First-principles data

r2SCAN+rVV10 gives RbTbSe2 (10-14) on InSb (110) a work per unit area to separate the interface into two free surfaces of 0.380 J/m^2, a minimum interfacial distance of 2.80 Å and an interfacial dipole shift of -0.859 eV. r2SCAN+rVV10 gives F-43m SiC(110) on F-43m CdSe(110) a work per unit area to separate the interface into two free surfaces of 1.34 J/m^2, a minimum interfacial distance of 2.23 Å and an interfacial dipole shift of 0.511 eV. r2SCAN+rVV10 gives Sr4As2O (110) on CuInSe2 (101) a work per unit area to separate the interface into two free surfaces of 1.04 J/m^2, a minimum interfacial distance of 2.57 Å and an interfacial dipole shift of -2.84 eV. r2SCAN+rVV10 gives Fm-3m LaP(100) on Cmc21 K2Se3(110) a work per unit area to separate the interface into two free surfaces of 0.518 J/m^2, a minimum interfacial distance of 2.28 Å and an interfacial dipole shift of 0.166 eV. r2SCAN+rVV10 gives Pb (100) on GeAsSe (001) (remark: this method failed a lab check: work of separation) a work per unit area to separate the interface into two free surfaces of 0.377 J/m^2. r2SCAN+rVV10 gives ScSe (100) on SrN2O6 (100) (remark: this method failed a lab check: work of separation) a work per unit area to separate the interface into two free surfaces of 1.36 J/m^2. r2SCAN+rVV10 predicts that Fm-3m Ni(100) on Fm-3m ZrN(100) has a work per unit area to separate the interface into two free surfaces of 3.09 J/m^2, a minimum interfacial distance of 2.08 Å and a work function of Ni minus that of ZrN of 2.99 eV. r2SCAN+rVV10 predicts that C2/m Ni3Sn4(001) on I4/mmm TaNi2(112), fit 2 has a work per unit area to separate the interface into two free surfaces of 3.38 J/m^2, a minimum interfacial distance of 2.32 Å and a work function of Ni3Sn4 minus that of TaNi2 of -0.164 eV. r2SCAN+rVV10 predicts that ZnSiAs2 (110) on SnSe2 (0001) has a work per unit area to separate the interface into two free surfaces of 0.224 J/m^2, a minimum interfacial distance of 3.42 Å and an interfacial dipole shift of -0.162 eV. r2SCAN+rVV10 gives MoC (10-10) on CoGe (001), coincidence cell 3 a work per unit area to separate the interface into two free surfaces of 3.73 J/m^2, a minimum interfacial distance of 1.87 Å and a work function of MoC minus that of CoGe of 1.28 eV. r2SCAN+rVV10 predicts that P63/mmc PtSn(10-10) on Pm-3m LaPb3(110) has a work per unit area to separate the interface into two free surfaces of 1.57 J/m^2, a minimum interfacial distance of 2.78 Å and a work function of PtSn minus that of LaPb3 of 0.572 eV. r2SCAN+rVV10 gives ZrTe3 (001) on BaAgP (11-20), coincidence cell 2 (remark: this method failed a lab check: work of separation) a work per unit area to separate the interface into two free surfaces of 0.850 J/m^2. r2SCAN+rVV10 predicts that AgCl (100) on InP (100) has a work per unit area to separate the interface into two free surfaces of 0.853 J/m^2, a minimum interfacial distance of 2.36 Å and an interfacial dipole shift of 0.678 eV. r2SCAN+rVV10 gives Ti2O (01-11) on MgAs4 (103) (remark: this method failed a lab check: work of separation) a work per unit area to separate the interface into two free surfaces of 2.32 J/m^2. r2SCAN+rVV10 gives Zn(0001) on YAlO3(100) (orthorhombic perovskite structure) (remark: this method failed a lab check: a work of adhesion's change between two substrates) a reversible work per unit area to separate the interface into two free surfaces of 0.780 J/m^2, an adhesion energy W_ad (capped at twice the metal's surface energy) of 0.776 J/m^2 and a contact angle θ of 69.9 °. r2SCAN+rVV10 gives Nb(110) on MgO(110) (rock salt structure) (remark: this method failed a lab check: a work of adhesion's change between two substrates) a reversible work per unit area to separate the interface into two free surfaces of 2.17 J/m^2, an adhesion energy W_ad (capped at twice the metal's surface energy) of 2.17 J/m^2 and a contact angle θ of 97.2 °.